Simulation summary

According to HSE06, a (110) film of Pd3Te (about 14 Å thick) has a calculated band-gap energy of 0.00 eV.

According to PBEsol, MgZnSe2 (010) [Pmc2_1, No. 26] (7.1 Å film) has an electron affinity χ of 3.69 eV.

According to LDA, a neutral vacancy on the oxygen sublattice in Ca2TiO4 [Fddd, No. 70] (28-atom cell, from the pure elements) (remark: doubtful: it includes the strain energy of another functional's geometry) has an E_f of 6.42 eV.

At the r2SCAN level, a neutral vacancy on the gallium sublattice in TlGaF6 [R-3, No. 148] (32-atom cell) shows a mean outward displacement of first-shell atoms from the defect site of -0.025 Å and a maximum host-atom displacement of 0.777 Å.

According to PBEsol, neutral interstitial platinum in Ti3Pt4Si4 [C2/m, No. 12] (33-atom cell) has a N(E) within ~0.4 eV of EF of 0.610 states/eV per atom.

At the r2SCAN+SOC level, a phosphorus-on-arsenic substitution in LaPtAs [P6_3/mmc, No. 194] (1 in 12) shows a N(E) within ~0.4 eV of EF of 0.302 states/eV per atom.

At the r2SCAN level, the (10-10) surface of MgSc2Pd3 [P-3m1] (4.0 Å film) shows a N(E) within ~0.2 eV of EF of 0.545 states/eV per atom.

According to rev-vdW-DF2, a sheet of Pb5SnSe6 [Amm2, No. 38] (2 layers) (remark: doubtful) has a CBM effective mass of 0.12 m_e.

According to PBEsol, PdAg5Sn2 [P3m1] has a N(E) within ~0.4 eV of EF of 0.333 states/eV per atom.

At the PBEsol level, RbK5As2 (11-20) [P3m1, No. 156] (11.5 Å film) shows a surface energy per unit area of 0.25 J m⁻².

According to HSE06+D3(BJ), CoC4N2H8O4 [C2/m, No. 12] has a calculated max. energy gap near EF of 3.414 eV, a calculated electronic gap between occupied and empty levels of 3.414 eV and a maximum spin magnetic moment on a single atom of 2.708 μ_B.

At the PBEsol level, GeTe2 (110) [I-42d, No. 122] (16.4 Å film) shows an electron affinity χ of 4.89 eV.

According to r2SCAN+D3(BJ), the (11-20) surface of InGaNAs [R3m] (9.3 Å film) has a surface energy per unit area of 0.37 J m⁻².

At the MS-B86bl level, SrAg2Zn (11-20) [R3m, No. 160] (6.8 Å film) (remark: doubtful: the cells may differ in a second way, such as a distortion that only some of them made, so their differences needn't come from the stated change) shows a workfunction of 2.76 eV.

At the EAM (force field) level, TiPtPdAu (100) [I-4m2, No. 119] (5.9 Å film) shows a surface energy per unit area of 1.45 J m⁻².

According to optB88-vdW, an yttrium-on-indium substitution in orthorhombic LaInO3 [Pnma, No. 62] (1 in 8) has a calculated max. energy gap near EF of 3.166 eV and a calculated electronic gap between occupied and empty levels of 3.166 eV.

At the r2SCAN+SOC level, an antimony-on-silicon substitution in tetragonal YSi2 (1 in 36) (remark: doubtful) shows an energy of substitution of 1.17 eV.

At the r2SCAN level, ScPdGa (001) [Pnma, No. 62] (3.7 Å film) shows an average nearest-neighbor distance of 2.620 Å, a film thickness t from the outermost nuclear positions of 2.446 Å and a closest atom–atom distance of 2.459 Å.

At the r2SCAN+D3(BJ)-ATM level, a neutral vacancy on the phosphorus sublattice (site 4 of 5) in In6Al2P5Sb3 [Pm, No. 6] (32-atom cell, from the pure elements) (remark: doubtful) shows an E_f of 2.26 eV.

At the r2SCAN level, a lead-on-indium substitution (site 1 of 2) in Pd12In3Sn [P4/mmm, No. 123] (1 in 6) shows a N(E) within ~0.4 eV of EF of 0.648 states/eV per atom.

At the TASK level, a sulfur-on-selenium substitution in NaGdSe2 [R-3m, No. 166] (25% S) shows a total spin magnetic moment of the cell of 14 μ_B and a maximum spin magnetic moment on a single atom of 6.772 μ_B.

At the optB88-vdW level, KNaTa2O6 [Fm-3m, No. 225] shows a calculated max. energy gap near EF of 2.270 eV and a calculated electronic gap between occupied and empty levels of 2.270 eV.

At the r2SCAN level, Ag2CuInS4 (100) [I-4, No. 82] (11.2 Å film) shows a calculated band-gap energy of 0.00 eV.

At the HISS+SOC level, K2PdS2 (010) [Cmc2_1, No. 36] (17.2 Å film) shows a calculated smallest valence-to-conduction band gap at the same k-point of 2.186 eV.

At the N12 level, a niobium-on-zinc substitution in ZnO2 [Pa-3, No. 205] (1 in 8) shows a total spin magnetic moment of the cell of 2.998 μ_B and a maximum spin magnetic moment on a single atom of 0.552 μ_B.

At the SOGGA level, NbGa (101) [I4_1/amd, No. 141] (10.7 Å film) shows a workfunction of 3.94 eV.

At the evGW0@PBEsol level, SrTi3O7 [P21/m] shows a median optical transition energy of 9.420 eV.

According to PBEsol, TlMnVCl6 (11-20) [P312, No. 149] (9.5 Å film) has an ionisation energy of 5.31 eV.

At the MS0 level, Ca2AgAuAs2 (11-20) [P-6m2, No. 187] (6.6 Å film) shows a calculated band-gap energy of 0.18 eV.

According to HSE06, Ba2CaS3 (100) [Immm, No. 71] (4.3 Å film) has an ionisation energy of 4.69 eV.

According to PBEsol, BaMgZr2O6 [I-42m, No. 121] has a directionally averaged hole effective mass (harmonic mean) of 1.268 m_e.

According to HSE06, the (100) surface of ZnAlNO [Pca21] (5.5 Å film) has a surface energy per unit area of 1.35 J m⁻².